We ran HSE06 on r²SCAN geometries on a Ga atom (bonded to 4 O at 1.82 to 1.92 Å) in amorphous InGaZnO4 of low density (5.24 g/cm³) (defect-free, quenched sample 4) (remark: such values missed their lab check; a learned potential made the glass) and found that its quadrupole coupling C_Q of ⁷¹Ga is 22.1 MHz.